Calculated properties

crystal, symmetry, case, theory, remark, result
a-InZnO (In:Zn = 1:5), -, "O atom (neighbours Zn at 1.91 Å (which has 4 O), Zn at 1.94 Å (4 O), Zn at 1.95 Å (4 O), Zn at 2.11 Å (4 O)), melt-quench model no. 4, without defects, 1 eV smearing, energy calibration from the experimental ZnO peak position", LAK with a full core hole on r2SCAN geometries, such values missed their lab check; a learned potential made the glass, photon energy at which the O K-edge absorption cross section first reaches 0.25 Mb 531.93 eV; normalized first moment of the O K-edge XAS spectrum over 528–548 eV 538.49 eV; E_peak of the O K-edge absorption (single peak) 537.4 eV
amorphous In-Ga-Zn oxide (In:Ga:Zn = 1:3:6), -, "O atom (bonded to 1 Ga and 3 Zn; 3.04 Å from the defect) at an O vacancy holding two H (charge +2; as one H on metal and a hydroxyl; the missing O was bonded to 4 Zn; nearest metals Zn at 1.8 Å, Zn at 2.1 Å, Zn at 2.7 Å, Zn at 2.9 Å and Ga at 3.5 Å)", DFT-r2SCAN, such values missed their lab check; a learned potential made the glass, ¹⁷O C_Q 4.02 MHz; asymmetry parameter η of the electric field gradient tensor 0.33
"oxidative attack of aqueous H2O2, together with HCl, on the Si–Ge bond of the SiGe model cluster Si(OH)3-GeH3", -, "3 more explicit waters, c(etchant) = 1 mol/L, etchant preassembled, oxidation in multiple steps", ωB97M-V/SMD//B3LYP-D4, this method missed its lab check, "electronic energy ΔE of the prereaction complex referenced to the free reactants -50.4 kJ mol⁻¹; Eel(TS1) − Eel(separated reactants) for Si–O bond formation with 2 H transfers 3.4 kJ mol⁻¹; electronic energy of the adduct intermediate relative to the separated reactants -11.9 kJ mol⁻¹; electronic energy of the second transition state relative to the separated reactants, Ge-O forms, Si-Ge breaks, O-O breaks and H transfer 33.7 kJ mol⁻¹; ΔE_elec of the product complex vs. separated reactants -536.5 kJ mol⁻¹"
Al3O3N in non-crystalline form, -, "one N2 molecule, at one cell's bottleneck, in a ring of 6 Al, 1 N and 5 O atoms, centred 0.91 Å from the nearest atom of the undisturbed glass, closest contact N to Al 2.17 Å", r2SCAN+rVV10, "a learned potential made the glass; bonds of the glass change; for the intact gas, which may also react with the glass", "hop length d over the migration barrier 3.6 Å; largest net host-atom displacement for the hop across the barrier 0.9 Å; ΔE‡ for that one hop from the shallower to the deeper site (coarser settings) 1.31 eV; migration energy Em for that individual jump from its deeper side, computed with coarser settings 2.46 eV"
gallium mononitride, -, "Ca at the Ga position adjacent to B at the Ga position (CaGa–BGa), charge -1, Cs symmetry, further mode above the host's phonon bands: the only one, largest on an N with 3 Ga and 1 Ca as neighbours", DFT-r2SCAN, the structure may be metastable in r2SCAN, ν_harm 762 cm⁻¹
α-cristobalite SiO2(101) with a single-silanol density of 4.9 nm⁻², -, "band of the O-H stretch of OH bonded to Ga and Si (one mode per cell) at the reacting site after the step Ga-O-H* + HfCl4 → Ga-O-HfCl3* + HCl (earlier: GaMe3 binds at O-H and loses Me as CH4, then H2O replaces the grafted group's Me with OH, releasing CH4 (twice)), 1.6 nm² supercell", rev-vdW-DF2, the product may have lower forms, average bond length for the stretching mode 0.978 Å
a-InGaO (In:Ga = 1:2), -, "Ga atom (bonded to 5 O; 2.66 Å from the defect) at interstitial H (charge +1; as a hydroxyl; nearest metals Ga at 2.3 Å, Ga at 2.7 Å, In at 2.7 Å, Ga at 2.8 Å and Ga at 2.9 Å)", LAK on r2SCAN geometries, such values missed their lab check; a learned potential made the glass; includes a lasting rearrangement of the glass, ⁷¹Ga quadrupolar coupling constant C_Q 26.0 MHz
Mg3CdTe4, P-43m, "interstitial Ta (Ta_i), ordered alloy", r2SCAN+rVV10 with HSE06 band edges, a lower state may be missing; a charge may not be stable, highest stable charge state 3 e